First-principles data

formula  space group  theory  electron band mass [m₀]
K2Tl2SnO6  C2/m  r2SCAN meta-GGA  0.37
CaZrO3 (calcium zirconate)  R-3c, #167  r2SCAN meta-GGA  0.87
Ba2HgTeO6  C2/m, #12  r2SCAN meta-GGA  0.54
TlCrPa2O8  Cmmm, #65  r2SCAN meta-GGA  0.83
Cs6HgBr5  C2/m, #12  r2SCAN+rVV10  2.60
C16H12Cl2CoN8  P-1, #2  r2SCAN+rVV10  6.90
Ba4PdO6  R-3c  r2SCAN meta-GGA  4.00
C7H5I2O2Re  C2/m, #12  r2SCAN+rVV10  3.30